Computed values

| Compound | Symmetry | System | Theory | Remark | Result |
|---|---|---|---|---|---|
| Fr2VOF5(100) | I4mm | 6.3-Å-thick slab | DFT-r2SCAN | - | electron affinity (EA) 4.38 eV |
| SrNi2Ge | P63/mmc | Pd substituting for Ni, 1 in 16 | DFT-r2SCAN | - | density of states N(E) averaged over approximately EF ± 0.4 eV 0.569 states/eV per atom |
| Fe5Co3B4 | Cm | Ni(Fe) defect (site 4 of 5), substitution level 1/15 | DFT-HSE06 | doubtful: it includes the strain energy of another functional's geometry | substitutional energy -0.32 eV |
| HfCo4Ag | F-43m | neutral N(i) defect, supercell size: 24 atoms | HSE12s | - | density of states N(E) averaged over approximately EF ± 0.4 eV 0.266 states/eV per atom; degree of spin polarisation around EF 13.20 %; total spin moment per cell 28.6 Bohr magnetons; largest local magnetic moment (spin contribution) 2.219 Bohr magnetons |
| CsNaC2 | Pbcm | - | DFT (LDA) | - | calculated largest gap near EF 3.248 eV; calculated gap between the highest occupied and lowest unoccupied levels 3.248 eV |
| Fe3Co4Pt | I4/mmm | neutral Fe(Co) defect, supercell size: 32 atoms | DFT-HSE06 | - | density of states N(E) averaged over approximately EF ± 0.4 eV 0.346 states/eV per atom; degree of spin polarisation around EF -36.89 %; total spin moment per cell 69.94 Bohr magnetons; largest local magnetic moment (spin contribution) 3.419 Bohr magnetons |
| ordered BeHg0.5Zn0.5Se2(010) | Cm | 3.9-Å-thick slab | HISS+SOC | - | calculated lowest direct band-gap energy E_dir 3.830 eV |
| ordered Mg0.25Hg0.75S0.75Se0.25(11-20) | R3m | 6.3-Å-thick slab | DFT-r2SCAN | - | IP 5.80 eV |
| MgSn5 | P-62m | - | DFT-PBEsol | - | density of states N(E) averaged over approximately EF ± 0.2 eV 0.519 states/eV per atom |
| Sn2Si7C | R3m | B(C) defect, substitution level 1/4 | DFT-r2SCAN | - | lattice constant a 3.860 angstrom; c-axis length 48.07 angstrom; mean nearest-neighbor distance dNN of the dopant site 1.989 angstrom; change in cell volume per atom 0.304 % |
| U2IrC2 | I4/mmm | - | PBEsol+SOC | doubtful | density of states N(E) averaged over approximately EF ± 0.4 eV 1.718 states/eV per atom; largest local magnetic moment (spin contribution) 0.499 Bohr magnetons; largest single-atom μ_orb (magnitude) 0.458 Bohr magnetons |
| Fe6GaGe | P4/mmm | Pb(Ge) defect, substitution level 1/4 | DFT-PBEsol | - | density of states N(E) averaged over approximately EF ± 0.4 eV 0.681 states/eV per atom; degree of spin polarisation around EF -48.31 %; total spin moment per cell 53.52 Bohr magnetons; largest local magnetic moment (spin contribution) 2.283 Bohr magnetons |
| Ge9Si | I-4 | neutral H interstitial, 40-atom cell | DFT-r2SCAN | - | largest atomic shift in the host crystal 0.437 angstrom |
| TeSe2 | C2/m | sheet, 2 layers | r²SCAN+rVV10 | - | IP 5.24 eV |
| CsGeBrI2 | P1 | neutral Ge vacancy, 30-atom cell | DFT-HSE06 | - | calculated largest gap near EF 1.245 eV; calculated gap between the highest occupied and lowest unoccupied levels 0.000 eV |
| Sc2Co3Al | - | film with its surfaces parallel to the (10-10) planes, ~9 Å thick, indexed on the ordered crystal's axes, outermost Co replaced by Fe | DFT (LDA) | - | electron work function 2.94 eV |
| Ti5Ta(10-10) | P-62m | 8.7-Å-thick slab | DFT-r2SCAN | doubtful: the cells may differ in a second way, such as a distortion that only some of them made, so their differences needn't come from the stated change | electron work function 3.23 eV |
| TiO | P-62m | Ce(Ti) defect (6-fold site), dopant: Ce, 16.7% | DFT-PBEsol | doubtful: the average over energy may be far from the value at the Fermi level itself, and can even change the other way | density of states N(E) averaged over approximately EF ± 0.4 eV 0.762 states/eV per atom |
| La2Fe2Al2C(010) | C2/m | 6.3-Å-thick slab | DFT-PBEsol | - | surface energy σ 1.74 J/m2 |
| Ag3Cl5 | C2/m | - | DFT-r2SCAN | - | heat of formation -0.57 eV atom⁻¹ |
| Li3ClI2 | Imm2 | - | vdW-DF-cx | - | hole conductivity effective mass (directional harmonic mean) 1.095 mₑ |
| Rb2PdAgF6 | I4/mmm | Ca(Rb) defect, substitution level 1/6 | DFT-r2SCAN | - | density of states N(E) averaged over approximately EF ± 0.4 eV 0.277 states/eV per atom |
| ordered Ga0.5Al0.5As0.5Sb0.5(010) | Pmc21 | 21.6-Å-thick slab | DFT-r2SCAN | - | electron affinity (EA) 4.29 eV |
| Sc2CrF8 | C2/m | (110) surface, 5.1 Å film | PBEsol+U | - | electron affinity (EA) 4.05 eV |